Calculated properties

With HSE06, we obtain for the Hᵢ–Ti(Hf) pair in ferroelectric orthorhombic hafnium oxide (remark: some electrons of Ti_Hf–H_i(-6) may be the host's own; Ti_Hf–H_i(-6) may not be converged; shallow levels aren't counted) a minimum stable charge of -6 e.
With HSE06, we obtain for the Hf(In)–C(O) pair in c-indium oxide (remark: shallow levels aren't counted) a minimum stable charge of 0 e.
With HSE06, we obtain for the Mg(Zr)–C(O) pair in monoclinic zirconia (remark: shallow levels aren't counted) a minimum stable charge of -4 e.
With HSE06, we obtain for Sr on Hf's site in HfZrO4 [Pc] (an ordered alloy) (remark: shallow levels aren't counted) a minimum stable charge of -2 e.